Relaxed structures from a DFT study of the gas-phase protolysis Rh(EtCp)(CO)2 + HCOOH → Rh(HCOO)(CO)2 + EtCpH; EtCpH: 1-ethylcyclopentadiene

They can include metastable forms and fragments. Learned potentials proposed many of the starting structures.

The reactants' complex (10 C, 11 H, 4 O and 1 Rh atoms, singlet), relaxed in ωB97X-D3(BJ):
26
pbc="F F F"
Rh -0.029 1.369 -0.085
C -2.368 -1.706 0.502
H -2.767 -2.672 0.157
H -2.656 -0.942 -0.236
H -2.869 -1.462 1.452
C -0.852 -1.783 0.664
H -0.603 -2.556 1.412
H -0.377 -2.098 -0.277
C -0.2 -0.499 1.113
C -0.806 0.548 1.905
H -1.851 0.597 2.204
C 0.18 1.519 2.164
H 0.042 2.45 2.713
C 1.425 1.061 1.582
H 2.381 1.582 1.642
C 1.201 -0.209 0.996
H 1.935 -0.845 0.502
C -1.068 0.942 -1.579
O -1.698 0.666 -2.492
C 0.396 3.05 -0.792
O 0.665 4.079 -1.212
O 1.258 -1.711 -2.151
C 2.062 -0.977 -2.667
H 2.766 -1.294 -3.463
O 2.243 0.311 -2.375
H 1.591 0.58 -1.68
